Calculated properties

Y2AsN (P4/mmm), at 5 GPa by vdW-DF3-opt2 -> V/N 18.8 Å³/atom